First-principles data

lone tungsten adatom on suspended monolayer 1H-WS2 with one oxygen dopant replacing an S atom of the upper face by HSE06+rVV10 on r2SCAN+rVV10 geometries (remark: the same calculation in r2SCAN+rVV10 missed its lab check; a lower state that displaces an atom of the sheet isn't counted) → binding energy at the most stable site, relative to the free atom (positive = bound) 3.33 eV, relative energy of the deepest site (zero: adatom on pristine sheet) -1.98 eV